Calculated properties

Task: estimate the rev-vdW-DF2 result for an ordered monolayer of the thiol C11H24OS (R-SH → RS* + H*, R = 11-hydroxyundecyl, H* on a surface anion) on pristine Cu2O(111) (remark: not checked against measurements; a non-stoichiometric surface may be more stable; a small difference, which magnifies errors; at one density or more, the molecules pull a cation off the surface, and may etch it; at one density or more, includes a rearrangement of the surface).
Answer: energy change per molecule added on taking the packing density from 3.23 to 4.84 per nm² (negative if energy is released) -2.8 eV

Task: estimate the rev-vdW-DF2 result for Ir(211) with adsorbed IrF3 (remark: this method missed its lab check on binding energies; some starts fell apart, so it may be short-lived).
Answer: harmonic Gibbs free energy of adsorption at 10 Pa and 200 °C -3.13 eV, harmonic Gibbs free energy of adsorption at 10 Pa and 300 °C -2.84 eV and harmonic Gibbs free energy of adsorption at 10 Pa and 400 °C -2.56 eV

Q: What does ωB97X-D3(BJ) give for gaseous IrH(acac)(NH2) (acac: acetylacetonate)?
A: The dipole moment is 4.49 D.

Task: estimate the r2SCAN result for an O atom (bonded to 3 Ga; 1.99 Å from the defect) at interstitial H (charge -1; as a hydroxyl; nearest metals Ga at 2.3 Å, Ga at 2.4 Å, Ga at 2.4 Å, Ga at 2.9 Å and Ga at 3.0 Å) in amorphous Ga-Zn mixed oxide with a molar Ga-to-Zn ratio of 5:1 (remark: not checked against measurements; a learned potential made the glass; metals trap two of the electrons, and in HSE06 such forms are almost never as stable as charge +1; without the cell's charged background, about 0.2 eV higher per unit of positive charge; with the core hole its sign may differ).
Answer: initial-state O 1s binding energy relative to the average for oxygen in the defect-free film -0.51 eV and O 1s binding energy shift in the initial-state approximation, relative to the same atom without the defect -0.78 eV

Q: What does r²SCAN+rVV10 give for one Kr atom in SiO2 (amorphous) (at the transition state in the bottleneck of one simulation cell, within a ring of 9 Si and 9 O, centered 2.58 Å from the nearest atom of the unperturbed glass, shortest contact Kr···O 2.84 Å) (remark: a learned potential made the glass)?
A: The harmonic wavenumber ν̃ of the highest-frequency guest mode in a rigid glass matrix is 140 cm^-1 and the 2nd largest harmonic wavenumber of the guest species with the host immobilized is 60 cm^-1.

Q: What does r²SCAN+rVV10//rev-vdW-DF2 give for AlH2I adsorbed on Al/Co-terminated CoAl(110) (remark: the same calculation in rev-vdW-DF2 missed its lab check on binding energies; some starts fell apart, so it may be short-lived; the slab's lower magnetic state isn't used)?
A: The harmonic Gibbs free energy of adsorption at 10 Pa and 200 °C is -2.90 eV, the harmonic Gibbs free energy of adsorption at 10 Pa and 300 °C is -2.66 eV and the harmonic Gibbs free energy of adsorption at 10 Pa and 400 °C is -2.41 eV.

Task: estimate the harmonic transition-state theory on optB88-vdW//rev-vdW-DF2 result for Mo(CO)2_ads → Mo(CO)_ads + CO_ads on Mo2N(001) (β phase, Mo/N surface termination) (remark: the same calculation in rev-vdW-DF2 missed its lab check on barriers; the surface itself rearranges; the saddle has no imaginary mode on a rigid slab).
Answer: log10 of the forward rate coefficient in s⁻¹ at 200 °C 2.4, log10 of the forward rate coefficient in s⁻¹ at 300 °C 4.3 and log10 of the forward rate coefficient in s⁻¹ at 400 °C 5.6

Task: estimate the r²SCAN+rVV10 result for wz-Al0.75Sc0.25N:Mg,Si with 4.17% Mg and 4.17% Si as percentages of all cation sites (fully relaxed Al32Sc12Si2Mg2N48 supercell, one special quasi-random structure) (remark: this method missed its lab check).
Answer: thickness-extensional coupling factor squared, k_t² 16.2 %

Q: What does ωB97M-V//ωB97X-D3(BJ) give for the gas-phase dissociation InMe2(acac)⁺ → InMe(acac)⁺ + CH3 (acac: acetylacetonato) (remark: not checked against measurements)?
A: The energy of dissociation at 0 K is 0.73 eV.

Task: estimate the r²SCAN+rVV10 result for a top Hf atom (originally bonded to already come out onto the surface, 6.3 Å from its site, and has 6 F) carrying 2 H (the surface has 2 F fewer) on fluorinated monoclinic HfO2(-111), with 18.3 F per nm² (in a rebuilt form of the surface, 1.31 nm² cell) (remark: the surface has many rebuilt forms, and lower ones may exist; the surface is metastable, as it has a lower form).
Answer: Bader charge q of the hafnium atom 2.77 e, total Bader charge of the ligands -1.15 e, outward displacement of the Hf atom -1.36 Å, smallest bond length linking the hafnium atom to the surface 2.05 Å and number of surface bonds retained by the Hf atom 3

Task: estimate the r²SCAN+rVV10 result for HfO2 (amorphous, initially bare) after 2-for-1 substitution of Cl for O at 7.5 O sites per square nanometer (lateral cell area of 1.20 nm²) (remark: a rebuilt layer, which a real surface needn't reach; one patch of a glass that a learned potential made; the slab may be too thin).
Answer: number of back bonds broken in the simulation cell 5

Q: What does transition-state theory with Eckart tunneling on PBE0-D3(BJ)//ωB97X-D3(BJ) give for the gas-phase silylation Ni(CH2CHCH2)Cp + Si2H6 → Ni(SiH3)Cp + SiH3CH2CHCH2 (remark: not checked against measurements; needs a change of spin, so may be far slower)?
A: The common logarithm of the limiting high-pressure second-order rate constant in cm³/(molecule·s) at 100 °C via the singlet pathway is -22.5, the common logarithm of the limiting high-pressure second-order rate constant in cm³/(molecule·s) at 200 °C via the singlet pathway is -20.9, the common logarithm of the limiting high-pressure second-order rate constant in cm³/(molecule·s) at 300 °C via the singlet pathway is -19.7 and the common logarithm of the limiting high-pressure second-order rate constant in cm³/(molecule·s) at 400 °C via the singlet pathway is -18.9.

Q: What does ωB97M-V//ωB97X-D3(BJ) give for the gas-phase dissociation SiH(OMe) → SiH + OCH3 (remark: not checked against measurements)?
A: The ΔE_diss(0 K) is 4.66 eV.

Q: What does r2SCAN give for hydrogen interstitial (H_i) in amorphous In-Zn oxide with In:Zn = 1:2 (H in a hydroxyl, charge state q = -1, hydroxyl O attached to Zn at 2.03 Å and to In at 2.20 Å, next O 1.76 Å from this H) (remark: a learned potential made the glass; this method's wavenumbers just missed their lab check)?
A: The harmonic vibrational frequency of the O-H stretch is 3283 cm^-1, the O–H distance is 0.985 Å and the H Bader charge is 0.59 e.

Task: estimate the ωB97M-V/SMD//B3LYP-D4 result for the H2SO4-aided reaction of Si(NH2)3-NH2 (SiN cluster model) with liquid water to break the Si-N bond (explicit solvation by 3 extra waters, 1 molar etchant in preassociated form, associative channel) (remark: this method missed its lab check; ωB97M-V's Si-N barriers are far below those from measured etch rates).
Answer: overall free-energy barrier ΔG‡ (25 °C, largest climb from the reactants or any earlier minimum, even an off-pathway one) 47.3 kJ mol⁻¹ and log10 of the pseudo-first-order Eyring rate constant per bond in s⁻¹ at 25 °C and 1 mol/L preassociated etchant 4.5

Task: estimate the r²SCAN on r²SCAN+rVV10 geometries result for a Ti atom (bonded to 4 F, and to 3 O of the surface) of intact adsorbed TiF4 on amorphous Al2O3 with 7.2 OH per nm² (coverage 0.90 per nm²) (remark: one small patch, and a learned potential made the glass; the surface is metastable, as it has a lower form; partly dissociated, with a bond stretched by over 18%; a bond of the surface opens; less sure, as electrons probably drifted into a level that the hole pulls down).
Answer: final-state partial charge on Ti from Bader analysis, including the charge of the core hole 2.23 e and number of electrons gained by the adsorbate on core-hole formation from Bader analysis, which overestimates the charge transfer 0.56

Q: What does ωB97M-V//ωB97X-D3(BJ) give for the gas-phase dissociation Ir(C4H6)⁺ → Ir + 1,3-C4H6⁺ (ligand: butadiene) (remark: not checked against measurements; unsure, as CCSD(T) disagrees; includes a large, rough spin-orbit shift)?
A: The energy of dissociation at 0 K is 4.57 eV.

Q: What does ωB97M-V//ωB97X-D3(BJ) give for the gas-phase dissociation Mo(CO)3(PH3)⁺ → Mo(CO)3 + PH3⁺ (remark: not checked against measurements; far from the other functionals)?
A: The energy of dissociation at 0 K is 3.84 eV.

Q: What does r²SCAN-D4//ωB97X-D3(BJ) give for gaseous As(NMe2)3 (name: tris(dimethylamino)arsine) (remark: not checked against measurements)?
A: The IE_v is 7.04 eV and the AIE is 6.80 eV.

Q: What does PBE0-D3(BJ)//ωB97X-D3(BJ) give for the gas-phase dissociative electron attachment e⁻ + SnMe(NH2) → Sn(NH2)⁻ + CH3 (remark: not checked against measurements)?
A: The Eth (thermochemical, 0 K) is 1.78 eV.

Q: What does PBEsol give for 5-atom platinum cluster on the (110) surface of tungsten (no reaction with the surface) (remark: the same calculation in r2SCAN+rVV10 missed its lab check)?
A: The energy of the heaped or upright form less the flat-lying form is 2.32 eV.

Q: What does optB88-vdW//rev-vdW-DF2 give for N(CH3)2 adsorbed on Si-terminated C54 TiSi2(111) with 17.6 × 10¹⁴ atoms/cm² of predeposited Si (simulation cell of 1.36 nm² in the surface plane) (remark: the same calculation in rev-vdW-DF2 missed its lab check on clean surfaces; the surface itself rearranges; the layer rearranges into a lower form than its reference; the layer has a lower arrangement that the search missed; the search may have missed a lower arrangement of the layer)?
A: The formation energy w.r.t. CH4(g) + NH3(g) + H2(g) is 0.38 eV and the change in E_ads with respect to the pristine surface (positive = less strongly bound) is -0.54 eV.

Task: estimate the ωB97M(2) with measured sublimation enthalpies result for the reaction Mo(PhEt)2(g) + 16 H2O2(g) → Mo(s) + 16 CO2(g) + 26 H2(g) (PhEt: ethylbenzene) (remark: the same calculation in ωB97M-V missed its lab check).
Answer: reaction enthalpy ΔH at T = 298 K -44.65 eV

Task: estimate the r²SCAN+rVV10//rev-vdW-DF2 result for the surface reaction SiH4_ad → SiH3_ad + H_ad on Si-terminated MoSi2(112) (tetragonal phase) in the presence of 12.1 coadsorbed O per nm² (simulation cell of 1.24 nm² in the surface plane) (remark: the same calculation in rev-vdW-DF2 missed its lab check on clean surfaces' barriers; the layer has a lower arrangement that the search missed; the barrier may be too high, as the path starts above the reactants' lowest state; the surface itself rearranges; the layer rearranges into a higher form than its reference, and a lower one may exist; may include a further rebuilding of the surface).
Answer: ETS relative to the gas-phase reactant 0.46 eV